Computed values

| compound | case | functional | remark | energy of segregation to the TiN free surface created by fracture, from a substitutional site in bulk MoSi₂ (negative if exothermic) [eV] |
|---|---|---|---|---|
| Cl substituting for Mo at the coincidence interface of tetragonal MoSi2(110) with TiN(001) | one solute atom per 1.06 nm², matched at 6:12 surface cells, rotated by 1.7°, TiN strained by 2.7% and -3.8% | r2SCAN | not checked against measurements; an idealized interface, with no sites tried inside the TiN; a lower, rearranged form on a fracture surface isn't counted | -7.57 |